First-principles data

According to DFT-PBEsol, ordered Hf₀.₂Zr₀.₄Ti₀.₄N (space group R3m, #160) (+1.5% isotropic strain within the (0001) plane) has a strain normal to the (0001) plane of -1.213 %.